We ran r2SCAN+rVV10 on SiMe3(NHSiMe3) adsorbed on Si(100)-(2×1), with one OH and one H on each dimer, and every OH on the same side of the row (0.85 intact molecules per nm²) and found that its minimum H-bond length, surface O-H···N (H···acceptor distance) is 1.79 Å, its largest Si-N bond length change upon adsorption is 0.025 Å, its largest N-H bond length change upon adsorption is 0.011 Å and its largest Si-C bond length change upon adsorption is -0.010 Å.

When SiMe3(NMe2) adsorbed on amorphous SiO2 with 4.1 OH per nm² (0.69 intact molecules per nm²) is calculated with r2SCAN+rVV10 (remark: one small patch, and a learned potential made the glass; the surface is metastable, as it has a lower form), the minimum H-bond length, surface O-H···N (H···acceptor distance) is 1.51 Å, the largest Si-N bond length change upon adsorption is 0.062 Å, the largest C-N bond length change upon adsorption is 0.023 Å and the largest Si-C bond length change upon adsorption is -0.018 Å.

We ran r2SCAN+rVV10 on PhSH adsorbed on β-Si3N4(0001) with 6.0 F and 6.0 NH per nm² (0.67 intact molecules per nm²) and found that its minimum H-bond length, surface N-H···S (H···acceptor distance) is 2.58 Å.

We ran r2SCAN+rVV10 on BuOH adsorbed on TiN(111), with a full layer of O in the places of the next N, and H on one O in three (1.08 intact molecules per nm²) (remark: an idealized termination) and found that its smallest H-acceptor separation among surface-donated O-H···O hydrogen bonds is 1.66 Å, its largest C-O bond length change upon adsorption is 0.014 Å and its largest O-H bond length change upon adsorption is 0.012 Å.